{"formula": "GaNiZr", "sg": "P-62m", "xc": "r2SCAN", "crystallographic density Dx [g cm⁻³]": 7.82, "energy relative to competing phases [meV per atom]": -46, "cohesive energy (E_coh) [eV/atom]": 5.07, "total DOS at the Fermi energy [per eV per atom]": 0.30}
{"formula": "LaNaSe2", "sg": "R-3m", "xc": "r2SCAN+rVV10", "crystallographic density Dx [g cm⁻³]": 4.74, "energy relative to competing phases [meV per atom]": -46, "cohesive energy (E_coh) [eV/atom]": 4.70}
{"formula": "FeN", "sg": "F-43m", "xc": "r2SCAN", "crystallographic density Dx [g cm⁻³]": 5.30, "energy relative to competing phases [meV per atom]": -106, "cohesive energy (E_coh) [eV/atom]": 4.88}
{"formula": "BaCaSi", "sg": "Pnma", "xc": "PBE", "crystallographic density Dx [g cm⁻³]": 3.44, "energy relative to competing phases [meV per atom]": -32, "cohesive energy (E_coh) [eV/atom]": 3.22}
{"formula": "AcGe3Pd", "sg": "I4mm", "xc": "r2SCAN", "crystallographic density Dx [g cm⁻³]": 8.65, "energy relative to competing phases [meV per atom]": -20, "cohesive energy (E_coh) [eV/atom]": 4.55, "total DOS at the Fermi energy [per eV per atom]": 0.22}
{"formula": "AuN4Zr6", "sg": "I4/mmm", "xc": "r2SCAN", "crystallographic density Dx [g cm⁻³]": 8.32, "cohesive energy (E_coh) [eV/atom]": 6.71, "total DOS at the Fermi energy [per eV per atom]": 0.386}
{"formula": "CdO6P2", "sg": "I-4", "xc": "LDA", "crystallographic density Dx [g cm⁻³]": 3.65, "observed": "CdO6P2 (orthorhombic, P212121): density 3.88 g/cm³ (X-ray diffraction)"}
{"formula": "Au3BiIn", "sg": "P21/c", "xc": "r2SCAN+rVV10", "crystallographic density Dx [g cm⁻³]": 13.68, "cohesive energy (E_coh) [eV/atom]": 3.40, "total DOS at the Fermi energy [per eV per atom]": 0.365}
{"formula": "Ba5Cl2F8", "sg": "R3m", "xc": "r2SCAN", "crystallographic density Dx [g cm⁻³]": 4.81, "energy relative to competing phases [meV per atom]": 72, "cohesive energy (E_coh) [eV/atom]": 5.20}
{"formula": "Pd2S3Tl", "sg": "R-3m", "xc": "r2SCAN+rVV10", "crystallographic density Dx [g cm⁻³]": 6.68, "energy relative to competing phases [meV per atom]": 6, "cohesive energy (E_coh) [eV/atom]": 3.86}
{"formula": "AlGaNd2O6", "sg": "P21/c", "xc": "r2SCAN", "crystallographic density Dx [g cm⁻³]": 7.20, "energy relative to competing phases [meV per atom]": 6}
{"formula": "Ga4NiPa2Te2", "sg": "I4/mmm", "xc": "r2SCAN", "crystallographic density Dx [g cm⁻³]": 8.98, "cohesive energy (E_coh) [eV/atom]": 4.33, "total DOS at the Fermi energy [per eV per atom]": 0.699}